hexagonal N [P6_3/mmc], under biaxial strain of -1% in the (0001) plane by GLLB-SC (remark: doubtful) => directionally averaged hole effective mass (harmonic mean) 4.279 m0
C4H6N4O3Se2 [P-1] by rVV10 (remark: doubtful) => directionally averaged hole effective mass (harmonic mean) 5.426 m0
Sb4SSeTe4, isolated sheet, uniaxial strain εxx = -1%, x ∥ shortest lattice vector by DFT (PBEsol) => directionally averaged hole effective mass (harmonic mean) 0.293 m0, strain energy Es 0.554 meV/atom, σ2D (uniaxial, tensile positive) -0.591 N/m
Rb2PuCl6 [P-3m1] by HISS => directionally averaged hole effective mass (harmonic mean) 3.449 m0, max. atomic spin moment ms 3.931 μB
tetragonal GeBr4 [I-42m], pressure: 6 GPa by TASK (remark: doubtful) => directionally averaged hole effective mass (harmonic mean) 0.803 m0
rhombohedral InTlF6 [R-3] by DFT (PBEsol) (remark: doubtful: two programs disagree under PBEsol) => directionally averaged hole effective mass (harmonic mean) 1.805 m0
orthorhombic B6NP5 [Pmm2], under biaxial strain of -1.5% in the (001) plane by TASK => directionally averaged hole effective mass (harmonic mean) 0.300 m0, median of the energy distribution of optical transitions 7.177 eV
SiCl3 [R-3], -2.4% biaxial strain in the (0001) plane by HLE17 (remark: doubtful) => directionally averaged hole effective mass (harmonic mean) 3.561 m0
orthorhombic Cs3NbO4 [Imm2], under biaxial strain of -1.5% in the (001) plane by HSE06 hybrid DFT (remark: doubtful) => directionally averaged hole effective mass (harmonic mean) 4.576 m0
triclinic C8H6Cl4 [P-1] by DFT-LDA => directionally averaged hole effective mass (harmonic mean) 4.349 m0
C7H5IO2 [P21] by DFT-LDA => directionally averaged hole effective mass (harmonic mean) 1.849 m0
orthorhombic RbGaTe2 [Ama2] by WC => directionally averaged hole effective mass (harmonic mean) 0.959 m0
RbPbRhF6 [F-43m], at 6 GPa by DFT-LDA (remark: doubtful) => directionally averaged hole effective mass (harmonic mean) 4.088 m0
monoclinic AsSe [P2_1/c], pressure: 6 GPa by r2SCAN+D3(BJ) => directionally averaged hole effective mass (harmonic mean) 0.512 m0
tetragonal WO3 [P-42_1m], -2.4% strain along the [001] axis, no transverse cell relaxation by optB88-vdW (remark: doubtful) => directionally averaged hole effective mass (harmonic mean) 1.694 m0
tetragonal LiInGeSe4 [I-4] by WC => directionally averaged hole effective mass (harmonic mean) 0.389 m0, modulus of rigidity (Hill average) 15.76 GPa, polycrystalline Young's modulus (Hill) 40.18 GPa, C11 41.34 GPa, C12 19.60 GPa
tetragonal Na2Zn2AsP [P-4m2] by TPSS (remark: doubtful: the gap is so narrow that the bands may be inverted) => directionally averaged hole effective mass (harmonic mean) 0.073 m0
In2AsPO6 [R3m] by DFT (PBEsol) (remark: doubtful) => directionally averaged hole effective mass (harmonic mean) 5.533 m0
tetragonal ordered Si0.1Ge0.9 [I-4m2] by DFT (PBEsol) (remark: doubtful: the gap is so narrow that the bands may be inverted) => directionally averaged hole effective mass (harmonic mean) 0.040 m0
tetragonal SrZrO3, pressure: 12 GPa by DFT (PBEsol) (remark: doubtful) => directionally averaged hole effective mass (harmonic mean) 0.826 m0
hexagonal BaPdO3 [P6_3/mmc] by r2SCAN meta-GGA => directionally averaged hole effective mass (harmonic mean) 2.925 m0
hexagonal KSrGeO3F [P-6m2] by LAK (remark: doubtful) => directionally averaged hole effective mass (harmonic mean) 1.601 m0
monoclinic C10H8BrN3O2 [P2_1/m], under biaxial strain of +2% in the (001) plane by r2SCAN meta-GGA (remark: doubtful: the k-points may have missed a band edge, or a crossing of bands) => directionally averaged hole effective mass (harmonic mean) 5.239 m0
rhombohedral MgInGaSiO6 [R3] by mBJ => directionally averaged hole effective mass (harmonic mean) 2.173 m0
monoclinic Mg4WTe3O16 [C2], (001) biaxial strain, ε∥ = -3%, ε⊥ = 0 by r2SCAN meta-GGA (remark: doubtful) => directionally averaged hole effective mass (harmonic mean) 6.249 m0
Ga2In3N5 [C2/m] by DFT (PBEsol) => directionally averaged hole effective mass (harmonic mean) 0.563 m0
hexagonal Ba2TlPCl2 [P-6m2], under biaxial strain of +4.5% in the (0001) plane by DFT (PBEsol) (remark: doubtful) => directionally averaged hole effective mass (harmonic mean) 2.486 m0
MoW3Te8 [Imm2], -2% biaxial strain in the (010) plane by r2SCAN+rVV10 (remark: doubtful) => directionally averaged hole effective mass (harmonic mean) 0.536 m0
trigonal InSiS3 [P-31m] by TASK => directionally averaged hole effective mass (harmonic mean) 2.374 m0
tetragonal ordered Cd0.8Hg0.2Se [I-4] by SCAN+rVV10 => directionally averaged hole effective mass (harmonic mean) 0.135 m0
hexagonal LiAlC [P6_3/mmc] by DFT-LDA (remark: doubtful) => directionally averaged hole effective mass (harmonic mean) 0.698 m0
K2NiF4-type Ca2SiO4, pressure: 8 GPa by DFT (PBEsol) => directionally averaged hole effective mass (harmonic mean) 1.041 m0